formula	case	theory	remark	result
amorphous indium gallium zinc oxide with an atomic ratio of In:Ga:Zn = 2:1:1	Ga atom (bonded to 4 O at 1.80 to 1.86 Å), defect-free quenched configuration #1	DFT-r2SCAN	such values missed their lab check; a learned potential made the glass; the sign means little, as η is near 1	⁷¹Ga quadrupolar coupling constant C_Q -14.4 MHz; EFG tensor asymmetry 1
amorphous Ga2O3 (a-Ga2O3)	Ga atom (bonded to 5 O; 2.69 Å from the defect) at interstitial H (charge +1; as a hydroxyl; nearest metals Ga at 2.3 Å, Ga at 2.4 Å, Ga at 2.5 Å, Ga at 2.7 Å and Ga at 3.1 Å)	HSE06 on r2SCAN geometries	such values missed their lab check; a learned potential made the glass	⁷¹Ga quadrupolar coupling constant C_Q -17.6 MHz
gallium zinc oxide (amorphous, 2 Ga per 1 Zn)	Ga atom (bonded to 5 O; 3.36 Å from the defect) at interstitial H (charge +1; as a hydroxyl; nearest metals Ga at 2.4 Å, Zn at 2.5 Å, Zn at 2.5 Å, Ga at 2.7 Å and Ga at 2.8 Å)	HSE06 on r2SCAN geometries	such values missed their lab check; a learned potential made the glass	⁷¹Ga quadrupolar coupling constant C_Q -7.4 MHz
indium gallium oxide (amorphous, 1 In per 1 Ga)	Ga atom (neighbours O at 1.84, 2.00, 2.00 and 2.05 Å; H at 1.64 Å; nearest metal In at 3.29 Å; 1.64 Å from the defect) at an O vacancy holding one H (charge -1; as H on metal; the missing O was bonded to 1 In and 2 Ga; nearest metals In at 1.5 Å, Ga at 1.7 Å, Ga at 2.7 Å, Ga at 3.5 Å and In at 3.7 Å)	HSE06 on r2SCAN geometries	such values missed their lab check; a learned potential made the glass; metals trap two of the electrons, and in HSE06 such forms are almost never as stable as charge +1	⁷¹Ga quadrupolar coupling constant C_Q 13.6 MHz; EFG tensor asymmetry 0.71
amorphous In-Ga-Zn oxide (In:Ga:Zn = 2:2:1)	Ga atom (bonded to 4 O; 3.49 Å from the defect) at interstitial H (charge -1; as a hydroxyl; nearest metals Zn at 2.3 Å, Ga at 2.4 Å, Ga at 2.4 Å, In at 2.8 Å and In at 2.9 Å)	DFT-r2SCAN	such values missed their lab check; a learned potential made the glass; it may ionize in a larger cell; metals trap two of the electrons, and in HSE06 such forms are almost never as stable as charge +1	⁷¹Ga quadrupolar coupling constant C_Q 29.1 MHz; EFG tensor asymmetry 0.24
amorphous InGaZnO4 quenched at 3 K/ps	Ga atom (neighbours O at 1.74, 1.76 and 1.78 Å; nearest metal Ga at 3.07 Å; 2.49 Å from the defect) at an O vacancy (charge +2; the missing O was bonded to 1 In, 1 Ga and 1 Zn; nearest metals Zn at 2.2 Å, Ga at 2.5 Å, In at 2.7 Å, Ga at 3.2 Å and In at 3.4 Å)	LAK on r2SCAN geometries	such values missed their lab check; a learned potential made the glass	⁷¹Ga quadrupolar coupling constant C_Q 65.8 MHz; EFG tensor asymmetry 0.21
amorphous In-Ga-Zn oxide (In:Ga:Zn = 2:3:1)	Ga atom (neighbours O at 1.84, 1.90 and 1.91 Å; H at 1.53 Å; nearest metal Ga at 2.87 Å; 1.53 Å from the defect) at an O vacancy holding one H (charge -1; as H on metal; the missing O was bonded to 1 In, 2 Ga and 1 Zn; nearest metals Zn at 1.5 Å, Ga at 1.8 Å, Ga at 2.1 Å, Zn at 2.6 Å and In at 3.6 Å)	HSE06 on r2SCAN geometries	such values missed their lab check; a learned potential made the glass; metals trap two of the electrons, and in HSE06 such forms are almost never as stable as charge +1	⁷¹Ga quadrupolar coupling constant C_Q -38.8 MHz; EFG tensor asymmetry 0.79
gallium zinc oxide (amorphous, 1 Ga per 1 Zn)	Ga atom (bonded to 4 O; to 5 O without the defect; 2.12 Å from the defect) at an O vacancy (charge +2; the missing O was bonded to 1 Ga and 3 Zn; nearest metals Ga at 2.1 Å, Zn at 2.2 Å, Zn at 2.2 Å, Zn at 2.2 Å and Ga at 3.0 Å)	HSE06 on r2SCAN geometries	such values missed their lab check; a learned potential made the glass; includes a lasting rearrangement of the glass	⁷¹Ga quadrupolar coupling constant C_Q -25.7 MHz
indium gallium oxide (amorphous, 2 In per 1 Ga)	Ga atom (bonded to 4 O; 2.35 Å from the defect) at interstitial H (charge -1; as a hydroxyl; nearest metals Ga at 2.3 Å, In at 2.6 Å, Ga at 2.7 Å, In at 3.0 Å and Ga at 3.5 Å)	HSE06 on r2SCAN geometries	such values missed their lab check; a learned potential made the glass; it may ionize in a larger cell; metals trap two of the electrons, and in HSE06 such forms are almost never as stable as charge +1; includes a lasting rearrangement of the glass; the sign means little, as η is near 1	⁷¹Ga quadrupolar coupling constant C_Q -14.7 MHz
amorphous indium gallium zinc oxide with an atomic ratio of In:Ga:Zn = 1:1:2	Ga atom (bonded to 4 O and 1 H; to 4 O without the defect; 1.73 Å from the defect) at an O vacancy holding one H (charge -1; as H on metal; the missing O was bonded to 1 In, 1 Ga and 2 Zn; nearest metals Zn at 2.1 Å, In at 2.3 Å, Zn at 2.3 Å, Ga at 2.5 Å and Ga at 3.4 Å)	HSE06 on r2SCAN geometries	such values missed their lab check; a learned potential made the glass; metals trap two of the electrons, and in HSE06 such forms are almost never as stable as charge +1; includes a lasting rearrangement of the glass	⁷¹Ga quadrupolar coupling constant C_Q 23.8 MHz
amorphous In-Ga oxide (In:Ga = 1:2)	Ga atom (neighbours O at 1.81, 1.85, 1.89 and 1.92 Å; nearest metal Ga at 3.08 Å; 2.67 Å from the defect) at interstitial H (charge +1; as a hydroxyl; nearest metals Ga at 2.5 Å, Ga at 2.6 Å, In at 2.7 Å, Ga at 2.7 Å and In at 2.9 Å)	DFT-r2SCAN	such values missed their lab check; a learned potential made the glass; includes a lasting rearrangement of the glass	⁷¹Ga quadrupolar coupling constant C_Q 14.8 MHz; EFG tensor asymmetry 0.52
indium gallium oxide (amorphous, 3 In per 1 Ga)	Ga atom (bonded to 4 O; 3.19 Å from the defect) at interstitial H (charge -1; as a hydroxyl; nearest metals In at 2.5 Å, In at 2.5 Å, In at 2.8 Å, In at 3.0 Å and In at 3.1 Å)	HSE06 on r2SCAN geometries	such values missed their lab check; a learned potential made the glass; it may ionize in a larger cell; metals trap two of the electrons, and in HSE06 such forms are almost never as stable as charge +1; includes a lasting rearrangement of the glass; the sign means little, as η is near 1	⁷¹Ga quadrupolar coupling constant C_Q 18.6 MHz
gallium zinc oxide (amorphous, 1 Ga per 5 Zn)	Ga atom (with a share of the trapped electrons; neighbours O at 1.90, 1.93 and 1.97 Å; nearest metal Zn at 2.41 Å; 2.93 Å from the defect) at an O vacancy holding one H (charge -1; as H on metal; the missing O was bonded to 1 Ga and 2 Zn; nearest metals Zn at 1.8 Å, Zn at 2.1 Å, Zn at 2.7 Å, Zn at 2.7 Å and Ga at 2.9 Å)	LAK on r2SCAN geometries	such values missed their lab check; a learned potential made the glass; metals trap two of the electrons, and in HSE06 such forms are almost never as stable as charge +1	⁷¹Ga quadrupolar coupling constant C_Q 36.4 MHz; EFG tensor asymmetry 0.53
amorphous indium gallium zinc oxide with an atomic ratio of In:Ga:Zn = 1:2:1	Ga atom (bonded to 4 O; 3.28 Å from the defect) at an O vacancy holding two H (charge +2; as one H on metal and a hydroxyl; the missing O was bonded to 1 In, 2 Ga and 1 Zn; nearest metals Zn at 1.8 Å, In at 2.0 Å, Ga at 2.4 Å, Ga at 2.8 Å and Ga at 3.2 Å)	LAK on r2SCAN geometries	such values missed their lab check; a learned potential made the glass; includes a lasting rearrangement of the glass	⁷¹Ga quadrupolar coupling constant C_Q 38.6 MHz
amorphous Ga-Zn oxide (Ga:Zn = 5:1)	Ga atom (bonded to 5 O; 3.33 Å from the defect) at an O vacancy (charge +2; the missing O was bonded to 1 Ga and 2 Zn; nearest metals Ga at 2.3 Å, Zn at 2.9 Å, Ga at 2.9 Å, Zn at 2.9 Å and Ga at 3.3 Å)	LAK on r2SCAN geometries	such values missed their lab check; a learned potential made the glass	⁷¹Ga quadrupolar coupling constant C_Q 14.7 MHz
amorphous In-Ga-Zn oxide (In:Ga:Zn = 4:2:3)	Ga atom (bonded to 4 O at 1.82 to 1.90 Å), defect-free, quenched sample 6	HSE06 on r2SCAN geometries	such values missed their lab check; a learned potential made the glass; the sign means little, as η is near 1	⁷¹Ga quadrupolar coupling constant C_Q -13.2 MHz
gallium zinc oxide (amorphous, 1 Ga per 2 Zn)	Ga atom (bonded to 4 O; 3.00 Å from the defect) at an O vacancy holding one H (charge +1; as H on metal; the missing O was bonded to 4 Zn; nearest metals Zn at 1.8 Å, Zn at 2.0 Å, Zn at 2.5 Å, Zn at 3.0 Å and Ga at 3.0 Å)	HSE06 on r2SCAN geometries	such values missed their lab check; a learned potential made the glass	⁷¹Ga quadrupolar coupling constant C_Q -15.2 MHz
amorphous In-Ga oxide (In:Ga = 1:5)	Ga atom (bonded to 5 O; to 4 O without the defect; 2.56 Å from the defect) at an O vacancy holding one H (charge -1; as H on metal; the missing O was bonded to 3 Ga; nearest metals Ga at 1.9 Å, Ga at 2.0 Å, Ga at 2.6 Å, Ga at 3.2 Å and Ga at 3.4 Å)	DFT-r2SCAN	such values missed their lab check; a learned potential made the glass; metals trap two of the electrons, and in HSE06 such forms are almost never as stable as charge +1	⁷¹Ga quadrupolar coupling constant C_Q 11.2 MHz; EFG tensor asymmetry 0.31
amorphous In-Ga-Zn oxide (In:Ga:Zn = 1:3:2)	Ga atom (bonded to 4 O at 1.83 to 1.86 Å), defect-free, quenched sample 5	HSE06 on r2SCAN geometries	such values missed their lab check; a learned potential made the glass	⁷¹Ga quadrupolar coupling constant C_Q -11.2 MHz
amorphous indium gallium zinc oxide with an atomic ratio of In:Ga:Zn = 5:1:3	Ga atom (neighbours O at 1.82, 1.83 and 1.89 Å; H at 1.72 Å; nearest metal Ga at 3.03 Å; 1.72 Å from the defect) at an O vacancy holding one H (charge +1; as H on metal; the missing O was bonded to 1 Ga and 2 Zn; nearest metals Ga at 1.9 Å, Zn at 2.0 Å, Zn at 2.3 Å, In at 3.0 Å and Ga at 3.4 Å)	LAK on r2SCAN geometries	such values missed their lab check; a learned potential made the glass	⁷¹Ga quadrupolar coupling constant C_Q 20.7 MHz; EFG tensor asymmetry 0.47
amorphous In-Ga-Zn oxide (In:Ga:Zn = 1:4:1)	Ga atom (bonded to 4 O; 3.20 Å from the defect) at an O vacancy (charge 0; the missing O was bonded to 3 Ga; nearest metals Ga at 1.6 Å, Ga at 1.7 Å, Ga at 2.4 Å, Ga at 2.8 Å and Ga at 3.2 Å)	LAK on r2SCAN geometries	such values missed their lab check; a learned potential made the glass; the sign means little, as η is near 1	⁷¹Ga quadrupolar coupling constant C_Q 19.8 MHz
amorphous In-Ga-Zn oxide (In:Ga:Zn = 3:2:1)	Ga atom (bonded to 6 O; 3.31 Å from the defect) at interstitial H (charge -1; as H on metal; nearest metals Ga at 1.6 Å, In at 2.5 Å, In at 2.7 Å, Ga at 3.2 Å and Ga at 3.3 Å)	DFT-r2SCAN	such values missed their lab check; a learned potential made the glass; usually not the lowest form at this charge; includes a lasting rearrangement of the glass	⁷¹Ga quadrupolar coupling constant C_Q 9.8 MHz; EFG tensor asymmetry 0.66
amorphous In-Ga-Zn oxide (In:Ga:Zn = 1:1:4)	Ga atom (bonded to 4 O; 3.86 Å from the defect) at an O vacancy holding one H (charge -1; as H on metal; the missing O was bonded to 1 In and 3 Zn; nearest metals Zn at 1.6 Å, Zn at 1.8 Å, In at 2.0 Å, Zn at 2.1 Å and Zn at 3.5 Å)	DFT-r2SCAN	such values missed their lab check; a learned potential made the glass; it may ionize in a larger cell; metals trap two of the electrons, and in HSE06 such forms are almost never as stable as charge +1	⁷¹Ga quadrupolar coupling constant C_Q -15.4 MHz; EFG tensor asymmetry 0.76